Computed values

gaseous Ga(OAc), name: (acetato)gallium by ωB97X-D3(BJ) → Ga-O distance (center to ligand) 2.134 Å, O-Ga-O angle 62 degrees
InGaZnO4 in a low-density amorphous state at 5.53 g/cm³, Ga atom (bonded to 4 O at 1.83 to 1.88 Å), defect-free, melt-quenched sample 7 by HSE06 on r2SCAN geometries (remark: such values missed their lab check; a learned potential made the glass) → quadrupole coupling C_Q of ⁷¹Ga 18.3 MHz
hydrogen-free a-SiOC containing 9 at.% carbon (Si42C10O64 cell), reaction Si-O + HCl → Si-Cl + H-O of one molecule with one Si-O bond, one site picked for a low-lying TS, d(Si–O) = 1.7 Å, ∠Si–O–Si = 125°, attacked Si bound to 3 O + 1 C, leaving O to 2 Si by transition-state theory on r2SCAN+rVV10 (remark: not checked against measurements; the glass is a bond-switching model; no tunnelling or back reaction) → log10 of the prefactor in s⁻¹ (including the zero-point term, 25 °C) 11.6, log10 of the rate constant in s⁻¹ (once the molecule is beside the bond, 400 °C) 5.5, log10 of the rate per bond in s⁻¹ (in equilibrium with the gas at 1 bar, 400 °C) 2.6, log10 of the prefactor in s⁻¹ (including the zero-point term, 400 °C) 11.4, log10 of the rate constant in s⁻¹ (once the molecule is beside the bond, 900 °C) 7.9, log10 of the rate per bond in s⁻¹ (in equilibrium with the gas at 1 bar, 900 °C) 3.8
bare (-111) surface of the monoclinic polymorph of HfO2, ordered monolayer of the phosphonic acid C12H11O3P (R-PO(OH)2 → RPO3H* + H*, R = biphenyl-4-yl, H* on a surface anion) by optB88-vdW on rev-vdW-DF2 geometries (remark: this kind of calculation missed its lab check; at one density or more, a proton has passed between the heads, so the equation gives their average form) → packing density with the lowest energy per molecule (out of 2.29 and 4.58) 2.29 molecules/nm²
tetragonal (P42/nmc) phase of ZrO2 doped with Nd on 6.25% of cation sites, with 1.56% of the O sites vacant for charge compensation, no applied stress, one SQS realization with cell contents Zr30Nd2O63 by r2SCAN+rVV10 (remark: this method missed its lab check; the cell is held, and may deform if free) → mean static permittivity (at fixed strain) 55.7, lowest principal static permittivity (at fixed strain) 24.6, middle principal static permittivity (at fixed strain) 56.2, highest principal static permittivity (at fixed strain) 86.2
lone gallium atom on a free-standing one-layer 1T-SnS2 membrane with one missing S atom in the top face by r2SCAN+rVV10 (remark: not checked against measurements; from below, a trap on the path costs more to leave) → barrier to pass through the sheet from where it lands (from above) 0.91 eV, barrier to pass through the sheet from where it lands (from below) 1.08 eV
Si–Si cleavage step in silicon wet etching by aqueous HF with H3O⁺ (cluster model Si(SiH3)F2-SiH3), microsolvated by 3 additional waters, 1 M etchant with its components preassociated, direct no-adduct channel other than the lowest identified by PBE0-D3(BJ)/SMD//B3LYP-D4 (remark: this method missed its lab check) → Gibbs energy barrier at 25 °C (largest rise from the reactants or any minimum reached first) 122.0 kJ/mol
O vacancy near the interface of an amorphous HfO2 layer on a WSe2 monolayer, 2.0 Å into the amorphous HfO2 from interface 1, total charge 0, reaction: the O vacancy + H2 → 2 H on its cations by HISS (remark: one path at one site in one model; the H2 is bound to the site; a doubtful saddle; no saddle lies above both ends; not checked against measurements) → energy of the transition state relative to the neutral site alone and H2 in the gas 0.07 eV
single Nb atom on free-standing graphene with a one-ring six-atom hole by HSE06+rVV10 on r2SCAN+rVV10 geometries (remark: the same calculation in r2SCAN+rVV10 missed its lab check) → binding energy (at its deepest site, against the free atom, positive if bound) 9.12 eV, energy relative to an adatom on the pristine sheet (at its deepest site) -7.92 eV
non-crystalline In–Ga–Zn oxide with [In]:[Ga]:[Zn] = 3:1:2, O atom (bonded to 2 In and 2 Ga; to 3 In and 1 Ga without the defect; 2.94 Å from the defect) at interstitial H (charge -1; as a hydroxyl; nearest metals Zn at 2.2 Å, In at 2.4 Å, In at 2.6 Å, In at 2.7 Å and Ga at 3.0 Å) by HSE06 on r2SCAN geometries (remark: such values missed their lab check; a learned potential made the glass; metals trap two of the electrons, and in HSE06 such forms are almost never as stable as charge +1) → quadrupole coupling C_Q of ¹⁷O 4.70 MHz
P-substituted 2H-MoS2 (P63/mmc, 2.08% of S replaced, N_P = 7.7×10²⁰ cm⁻³), bulk layered material, ordered neutral dopants, lattice constants fixed at pristine r2SCAN+rVV10 values, SOC neglected by HSE06 on r2SCAN+rVV10 geometries (remark: not checked against measurements) → Fermi level below the valence band edge (undoped host with as many holes in jellium) 0.426 eV
m-ZrO2, C_{O}-H_{i} associate, ground-state configuration in each charge state by HSE06 (remark: not checked against measurements) → transition level above the valence band top at a hydrostatic volume change of -1.5% (+3/+1) 2.664 eV, transition level above the valence band top at a hydrostatic volume change of +1.5% (+3/+1) 2.809 eV, transition level above the valence band top at -2% biaxial strain in the (001) plane (+3/+1) 2.943 eV, transition level above the valence band top at +2% biaxial strain in the (001) plane (+3/+1) 2.662 eV, transition level above the valence band top at -1% strain under uniaxial stress along [100] (+3/+1) 2.709 eV, transition level above the valence band top at +1% strain under uniaxial stress along [100] (+3/+1) 2.767 eV